DFT results

Task: estimate the r²SCAN + a Boltzmann size-effect model result for Ca2Pt2Cd in Immm ((110) top surface, current along [1-11], single crystal with fully diffuse surfaces) (remark: not checked against measurements; its bulk resistivity comes from a calculation that missed its lab check).
Answer: thin-film resistivity at 295 K (5 nm thick) 30.1 μΩ cm, thin-film resistivity at 295 K (10 nm thick) 21.1 μΩ cm and thin-film resistivity at 295 K (20 nm thick) 16.4 μΩ cm